Calculated properties

crystal, case, theory, remark, enthalpy at 298 K relative to the separated reactants [kJ/mol]
"reactant-side complex (gas-phase silylation, RhCl(CO)2 + SiHCl3 → Rh(SiCl3)(CO)2 + HCl)", singlet spin state, PW6B95-D3(BJ)//ωB97X-D3(BJ), not checked against measurements, -60.5
product complex of the gas-phase reaction Si(CH3)3(OCH3) + Si(OH)(OSiH3)3 → Si(CH3)3(OSi(OSiH3)3) + CH3OH, singlet; second reactant: a molecular model of a lone silanol; surface modeled: silica, r²SCAN-D4//ωB97X-D3(BJ), not checked against measurements, -55.5
intermediate of the gas-phase ligand exchange Ru(C2H5)Cp(CO)2 + Al(CH3)3 → Ru(CH3)Cp(CO)2 + Al(C2H5)(CH3)2, "singlet state, after bond formation but before bond cleavage", PW6B95-D3(BJ)//ωB97X-D3(BJ), not checked against measurements, 103.6
the reactant complex of the gas-phase ligand exchange RhCl(PF3)2 + AlH(CH3)2 → RhH(PF3)2 + Al(CH3)2Cl, singlet, PBE0-D3(BJ)//ωB97X-D3(BJ), not checked against measurements, -165.1